Simulation summary

LAK with a full core hole on r²SCAN geometries predicts that an O atom (neighbours Ga at 1.87 Å (which has 4 O), Ga at 2.04 Å (5 O), Zn at 2.24 Å (5 O), In at 2.25 Å (6 O), Zn at 2.48 Å (3 O); 3.72 Å from the defect) at an O vacancy (charge 0; the missing O was bonded to 1 In and 2 Zn; nearest metals Zn at 1.4 Å, In at 1.7 Å, Zn at 1.8 Å, In at 3.2 Å and Zn at 3.5 Å) in melt-quenched amorphous InGaZnO4 (quench rate 270 K/ps) (1 eV broadening, energy scale calibrated to ZnO's measured peak) (remark: not checked against measurements; a learned potential made the glass; the structure isn't a minimum in HSE06) has a peak cross-section of the O K-edge absorption (1st of 2 peaks) of 1.03 Mb and a peak cross-section of the O K-edge absorption (2nd of 2 peaks) of 0.89 Mb.

transition-state theory on PBE0-D3(BJ) predicts that the gas-phase reaction Sn(tBu)4 → SnH(tBu)3 + Me2C=CH2 (remark: not checked against measurements) has a log10 of the high-pressure rate constant in s⁻¹ (200 °C) of -21.7, a log10 of the high-pressure rate constant in s⁻¹ (300 °C) of -15.4 and a log10 of the high-pressure rate constant in s⁻¹ (400 °C) of -10.9.

r²SCAN-D4//ωB97X-D3(BJ) gives electron ionization of gaseous SbS with loss of a neutral sulfur atom to leave Sb⁺ + 2e⁻ (remark: not checked against measurements; an atom's spin-orbit lowering may be too small) a thermochemical threshold energy at 0 K of 12.59 eV.

r²SCAN gives F interstitial in 4:1:1 (In:Ga:Zn) amorphous In-Ga-Zn oxide (charge -1, as a fluoride ion, with F bonded to In at 2.18 Å, In at 2.20 Å, Zn at 2.23 Å) (remark: a learned potential made the glass) a highest harmonic wavenumber of the defect's atoms, with the host held of 358 cm-1 and a Bader charge of that F of -0.81 e.

B2GP-PLYP-D3(BJ)//ωB97X-D3(BJ) gives the gas-phase dissociative electron attachment e⁻ + CuF2 → CuF + F⁻ (remark: not checked against measurements) a thermochemical threshold energy at 0 K of -0.06 eV.

scalar-relativistic MP2 predicts that the cadmium–lanthanum neutral-atom pair in isolation (lowest electronic state found, spin-unrestricted) (remark: unlike r2SCAN's) has a net number of unpaired spins (0.6 Å apart) of 3, a net number of unpaired spins (1 Å apart) of 3, a net number of unpaired spins (1.5 Å apart) of 1, a net number of unpaired spins (1.6 Å apart) of 1, a net number of unpaired spins (1.8 Å apart) of 1 and a net number of unpaired spins (2 Å apart) of 1.

scalar-relativistic r²SCAN gives the oxygen–magnesium neutral-atom pair in isolation (lowest electronic state found, the interaction energy over the bare nuclei's repulsion) (remark: not checked against measurements) a screening function (1.3 Å apart) of 0.00235, a screening function (1.4 Å apart) of -0.000181 and a screening function (1.5 Å apart) of -0.00183.

r²SCAN+rVV10 gives SiI4 on clean C54-TiSi2(001) (coverage 0.64 per nm², intact) (remark: partly dissociated, with a bond stretched by over 18%; the thin slab distorts; the surface is metastable, as it has a lower form; at best metastable, as a reacted form is lower in r2SCAN+rVV10; a bond of the surface opens) a shortest bond from adsorbate I to surface Ti of 2.78 Å and a largest change in I-Si bond length on adsorption of 0.604 Å.

r²SCAN predicts that an In atom (bonded to 6 O; 3.55 Å from the defect) at interstitial H (charge -1; as a hydroxyl; nearest metals Zn at 2.6 Å, In at 2.6 Å, Zn at 3.0 Å, In at 3.0 Å and In at 3.2 Å) in In-Ga-Zn oxide (amorphous, 5:1:3 metal atomic ratio) (remark: such values missed their lab check, which had only other elements; a learned potential made the glass; it may ionize in a larger cell; metals trap two of the electrons, and in HSE06 such forms are almost never as stable as charge +1; includes a lasting rearrangement of the glass) has a quadrupole coupling C_Q of ¹¹⁵In of -334 MHz and a field-gradient asymmetry η of 0.46.

HSE predicts that Si at the Hf position in ferroelectric orthorhombic HfO2 (in its lowest form at each charge) (remark: not checked against measurements) has a lowest principal value of the elastic dipole (positive if it expands the crystal) (charge 0) of -13.1 eV, a middle principal value of the elastic dipole (positive if it expands the crystal) (charge 0) of -6.7 eV and a highest principal value of the elastic dipole (positive if it expands the crystal) (charge 0) of 7.5 eV.

scalar-relativistic r²SCAN gives an isolated pair of neutral Ti and Fe atoms (lowest electronic state found, the interaction energy over the bare nuclei's repulsion) (remark: not checked against measurements; r2SCAN's free Ti atom has a configuration that isn't the lowest in CCSD(T)) a screening function (0.8 Å apart) of 0.0147, a screening function (0.9 Å apart) of 0.00934, a screening function (1 Å apart) of 0.00578, a screening function (1.1 Å apart) of 0.00334, a screening function (1.2 Å apart) of 0.00167 and a screening function (1.3 Å apart) of 0.000603.

GGA-PBEsol gives Al-substituted m-phase Hf0.5Zr0.5O2 (P21/c) with an Al cation fraction of 12.5% and a compensating O-vacancy fraction of 3.12% (clamped to the polar phase's (001) plane at 0% biaxial strain, in its own lowest orientation, one quasi-random Hf14Zr14Al4O62 cell) (remark: not checked against measurements) a calculated band gap (counting any defect levels) of 3.8 eV.

PBE0-D3(BJ) predicts that the gas-phase reaction MoCl3(OH)2 → MoCl3(OH) + OH (remark: not checked against measurements) has a bond dissociation enthalpy at 298 K of 270.1 kJ/mol and a reaction entropy at 298 K and 1 bar of 167 J/(mol K).

r²SCAN+rVV10 gives a surface Si atom (bonded to 4 Ni and Si, and to O of the adsorbate; 0.1 Å above the adsorbate-free surface's top heavy atom; one of 2 alike) beside reacted CF3COOH (split into OH (on Si) and C2F3O (on Ni and Si)) on NiSi(010) (clean surface, Pnma indexing, b = shortest axis) (coverage 0.89 per nm²) (remark: the thin slab distorts; the surface is metastable, as it has a lower form; other products may be lower) a shortest bond length Si-Ni of 2.27 Å, a longest bond length Si-Ni of 2.39 Å, a bond length Si-Si of 2.59 Å and a bond length Si-O (to the adsorbate) of 1.64 Å.

B2GP-PLYP-D3(BJ)//ωB97X-D3(BJ) gives gaseous CHBrI (name: bromoiodomethyl radical) (remark: not checked against measurements) a vertical ionization energy of 7.94 eV, a vertical electron affinity of 0.71 eV, an adiabatic electron affinity of 1.73 eV and an anion vertical detachment energy of 2.65 eV.

r²SCAN gives the C11b MoSi2(110) / 11.3 Cl atoms per nm² / C11b MoSi2(110) junction (listed from the bottom up, close-packed rows parallel) (remark: this method missed its lab check; an idealized interface; the parted faces rebuild; a small or negative work is unsure) a work of separation (at the weakest cut) of 0.13 J/m².

scalar-relativistic r²SCAN predicts that the hafnium–platinum neutral-atom pair in isolation (lowest electronic state found) has a highest occupied orbital energy (1.6 Å apart) of -3.85 eV, a highest occupied orbital energy (1.8 Å apart) of -4.01 eV and a highest occupied orbital energy (2 Å apart) of -4.21 eV.

optB88-vdW//rev-vdW-DF2 gives the reaction NiCp(NO)(g) + 6 SiH2Cl2(g) → NiSi2(s) + CpH(g) + 4 SiHCl3(g) + 7/2 H2(g) + NO(g) (remark: this method missed its lab check, putting depositions too far uphill) an electronic reaction energy of -0.28 eV, a reaction free energy with each gas at 1 bar (200 °C) of -1.56 eV, a reaction free energy with each gas at 1 bar (300 °C) of -1.79 eV and a reaction free energy with each gas at 1 bar (400 °C) of -2.03 eV.

PBE0-D3(BJ)//ωB97X-D3(BJ) gives the gas-phase dissociative ionization e⁻ + Ir(hfac)(C2H4)2 → Ir(hfac)(C2H4)⁺ + C2H4 + 2 e⁻ (hfac: hexafluoroacetylacetonato) (remark: not checked against measurements) a thermochemical threshold energy at 0 K of 10.12 eV.

GGA-PBEsol predicts that polar Pca2₁ HfO2 containing Mg on 3.12% of cation sites together with compensating O-site vacancies on 1.56% of O sites ((111) film at 0% biaxial strain, one quasi-random Hf31MgO63 cell, uniform polarization reversal with the polar and spacer layers swapping roles) (remark: not checked against measurements; another path to the same state is lower) has a switching barrier of 80.7 meV per formula unit.

LAK predicts that Y3Ru in Pnma (r2SCAN structure, axes c < a < b) has a product ρλ of resistivity and mean free path (constant mean free path, along a) of 47.8 ×10⁻¹⁶ Ω m², a product ρλ of resistivity and mean free path (constant mean free path, along b) of 31.2 ×10⁻¹⁶ Ω m², a product ρλ of resistivity and mean free path (constant mean free path, along c) of 34.0 ×10⁻¹⁶ Ω m² and a product ρλ of resistivity and mean free path (constant mean free path, from the conductivity's mean over directions) of 36.4 ×10⁻¹⁶ Ω m².

DD-PBE0 on HSE06 geometries predicts that Al at the Si position in sinoite (Si2N2O) (charge +1, spin 1, about C1 symmetry, nucleus: Si with 1 O at 1.60 Å and 3 N at 1.70 to 1.77 Å, 1.77 Å from the atom with the most spin, mean of 2 alike) has a net spin on the atom (in its Voronoi cell) of -0.004 electrons.

r²SCAN on r²SCAN+rVV10 geometries gives a C atom (bonded to N and 2 C; C-N 1.35 Å, C-C 1.41 to 1.43 Å) of intact adsorbed benzotriazole on bare RuAl(110) (coverage 1.00 per nm²) a Bader charge of C (ground state) of 0.35 e, a Bader charge of C (with the core hole, counting its charge) of -0.80 e and an adsorbate's gain of Bader electrons with the core hole (which overstates the charge transfer) of 0.85.

transition-state theory on r²SCAN+rVV10 predicts that the reaction O-H* + MoO2Br2 → O-MoOBr2(OH)* on β-Si3N4(0001) with surface group densities of 6.0 nm⁻² (OH) and 6.0 nm⁻² (NH) (1.50 nm² cell, gas at 10 Pa) (remark: this method missed its lab check on sticking probabilities; a lower path may exist; the slab has a lower form; with estimated vibrations) has a log10 of the prefactor of the reaction from the adsorbed state in s⁻¹ (250 °C) of 13.6 and a log10 of the rate constant of the reaction from the adsorbed state in s⁻¹ (250 °C) of 1.4.